Calculated properties

Au4 Ba3 In4 in Immm, orthorhombic; r2SCAN; states at the Fermi level: 0.39 per eV per atom
Br1 I2 Rb5 S1 in Cmcm, orthorhombic; r2SCAN+rVV10; nearest neighbours (Rb–S): 3.15 Å; nearest neighbours (Rb–Br): 3.26 Å; nearest neighbours (Rb–I): 3.73 Å
Mn3 S8 Ti3 in R$\bar{3}$m, rhombohedral; r2SCAN with spin–orbit coupling; orbital moments (spins along c, Ti): -0.007 μB; orbital moments (spins along a, Ti): -0.010 μB
Cu4 Ga1 Pd5 in P4/mmm, tetragonal; r2SCAN; mean Bader charge (Pd): -0.33 e; mean Bader charge (Cu): 0.24 e; mean Bader charge (Ga): 0.69 e